compound & case & theory & remark & result \\
\hline
low-density a-InGaZnO4 model with ρ = 5.53 g·cm⁻³ & O atom (bonded to 1 In, 2 Ga and 1 Zn; 3.07 Å from the defect) at interstitial H (charge +1; as a hydroxyl; nearest metals Zn at 2.4 Å, Ga at 2.6 Å, Ga at 2.6 Å, In at 3.1 Å and Zn at 3.2 Å) & DFT (r2SCAN) & not checked against measurements; a learned potential made the glass; without the cell's charged background, about 0.2 eV higher per unit of positive charge; with the core hole its sign may differ & O 1s XPS binding energy shift (initial-state approximation) referenced to the mean of all O sites in the defect-free film -0.05 eV; initial-state chemical shift of the O 1s XPS binding energy from the same atom's defect-free value 0.38 eV \\
SiH2(NHtBu)2 adsorbed on amorphous SiO2 with 4.1 OH per nm² & coverage 0.69 per nm², intact & r²SCAN+rVV10 & this method missed its lab check; one small patch, and a learned potential made the glass; the surface is metastable, as it has a lower form & E_ads (negative for stable adsorption) -1.23 eV \\
gas-phase bond fission of CHFBrI yielding CHFBr + I & - & CCSD(T)//ωB97X-D3(BJ) & not checked against measurements & bond dissociation energy at 0 K 2.07 eV \\
adsorbed CH3CNHCH on Ru(10-15) & - & rev-vdW-DF2 & some starts fell apart, so it may be short-lived & q_ads (Bader) -0.46 e; adsorption-induced work function change at a coverage of one adsorbate per 1.35 nm² -0.53 eV; top harmonic vibrational frequency of the adsorbed species 3340 cm⁻¹ \\